[r2SCAN+U] Sr3HfV2O9 [C2]: principal component of the electric field gradient at the hafnium site = -4.25 ×10²¹ V/m², (V_xx − V_yy)/V_zz at the Hf site = 0.92, Hf quadrupolar coupling constant C_Q (absolute value) = 346 MHz, highest Hf NQR frequency = 67.5 MHz, principal component of the electric field gradient at the vanadium site = 3.12 ×10²¹ V/m², (V_xx − V_yy)/V_zz at the V site = 0.92